Simulation summary

PdK2As2 (space group Cmcm, no. 63) | r2SCAN+rVV10 | per-axis rms displacement of K atoms from equilibrium at 0 K 0.067 Å | per-axis rms displacement of Pd atoms from equilibrium at 0 K 0.045 Å | per-axis rms displacement of As atoms from equilibrium at 0 K 0.049 Å
NaCl-type holmium phosphide | HSE06 | S_undoped(300 K) with DOS scattering -5 uV/K | S_undoped(600 K) with DOS scattering -10 uV/K | S_undoped(900 K) with DOS scattering -14 uV/K